r2SCAN meta-GGA predicts that TiW (Fd-3m) has a calculated density of 11.94 g cm⁻³, a signed distance to the hull of all other phases (positive above) of 37 meV atom⁻¹, an E_coh per atom of 6.34 eV per atom and a Fermi-level density of states of 1.38 per eV per atom.